Calculated properties

Within r²SCAN+rVV10, wurtzite ZnSe (space group P63mc, no. 186) (remark: doubtful: it includes the strain energy of another functional's geometry) is found to have an energy difference ΔE with respect to the zincblende phase of 4.72 meV per atom.
Within DFT (PBE), wurtzite AlP (space group P63mc, no. 186) is found to have an energy difference ΔE with respect to the zincblende phase of 4.10 meV per atom.
Within DFT (LDA), BP (space group Fmm2, no. 42) (remark: doubtful: it includes the strain energy of another functional's geometry) is found to have an energy difference ΔE with respect to the zincblende phase of 487.9 meV per atom.
CdSe (space group P63/mmc) was studied in LAK, where its energy difference ΔE with respect to the zincblende phase equals 197.9 meV per atom.
ZnO (space group P42/mnm, no. 136) was studied in DFT (LDA) (remark: doubtful: it includes the strain energy of another functional's geometry), where its energy difference ΔE with respect to the zincblende phase equals 30.38 meV per atom.
wurtzite AlAs (space group P63mc) was studied in PBEsol+D3(BJ), where its energy difference ΔE with respect to the zincblende phase equals 4.35 meV per atom.
wurtzite BeSe (space group P63mc) was studied in MACE-MPA-0 (machine-learned potential), where its energy difference ΔE with respect to the zincblende phase equals 3.31 meV per atom.
Within DFT (PBEsol), GaSb (space group Immm) (remark: doubtful: it includes the strain energy of another functional's geometry) is found to have an energy difference ΔE with respect to the zincblende phase of 137.4 meV per atom.
Within DFT (PBEsol), BAs (space group Fm-3m) (remark: doubtful: it includes the strain energy of another functional's geometry) is found to have an energy difference ΔE with respect to the zincblende phase of 840.5 meV per atom.
wurtzite CdS (space group P63mc, no. 186) was studied in DFT (PBEsol), where its energy difference ΔE with respect to the zincblende phase equals -1.66 meV per atom.
rocksalt AlSb was studied in DFT (PBE) (remark: doubtful: it includes the strain energy of another functional's geometry), where its energy difference ΔE with respect to the zincblende phase equals 233.1 meV per atom.
GaAs (space group P63/mmc, no. 194) was studied in AM05 (remark: doubtful: it includes the strain energy of another functional's geometry), where its energy difference ΔE with respect to the zincblende phase equals 316.1 meV per atom.
NiAs-type MgSe was studied in DFT (LDA) (remark: doubtful: it includes the strain energy of another functional's geometry), where its energy difference ΔE with respect to the zincblende phase equals -47.90 meV per atom.
ZnTe (space group P6422, no. 181) was studied in Stillinger-Weber (force field) (remark: doubtful: it relaxed to a cell whose proportions differ from the given one's by over 8%), where its energy difference ΔE with respect to the zincblende phase equals 359.9 meV per atom.
Within PET-MAD-S 1.6 (machine-learned potential), rocksalt ZnS is found to have an energy difference ΔE with respect to the zincblende phase of 312.1 meV per atom.
GaP (space group R-3m, no. 166) was studied in PET-MAD-S 1.6 (machine-learned potential), where its energy difference ΔE with respect to the zincblende phase equals 130.9 meV per atom.
Within DFT (PBE), 6H-SiC (space group P63mc) (started as P63mc) is found to have an energy difference ΔE with respect to the zincblende phase of 0.51 meV per atom.
rocksalt MgTe (started as P3221) was studied in DFT (PBE) (remark: doubtful: it includes the strain energy of another functional's geometry), where its energy difference ΔE with respect to the zincblende phase equals 66.73 meV per atom.
Within DFT (PBEsol), wurtzite AlN (space group P63mc, no. 186) is found to have an energy difference ΔE with respect to the zincblende phase of -21.75 meV per atom.
Within DFT (PBE), MnN (space group P63mc, no. 186) (remark: doubtful: it includes the strain energy of another functional's geometry) is found to have an energy difference ΔE with respect to the zincblende phase of 67.66 meV per atom.
InP (space group P63/mmc) was studied in DFT (r2SCAN) (remark: doubtful: it includes the strain energy of another functional's geometry), where its energy difference ΔE with respect to the zincblende phase equals 342.6 meV per atom.
Within DFT (PBE), alpha-GaN is found to have an energy difference ΔE with respect to the zincblende phase of -5.12 meV per atom.
NiAs-type BeTe was studied in DFT (LDA) (remark: doubtful: it includes the strain energy of another functional's geometry), where its energy difference ΔE with respect to the zincblende phase equals 445.8 meV per atom.
ordered Si0.5Ge0.5 (space group P63/mmc, no. 194) was studied in LDA (VWN) (remark: doubtful: it includes the strain energy of another functional's geometry), where its energy difference ΔE with respect to the zincblende phase equals 274.3 meV per atom.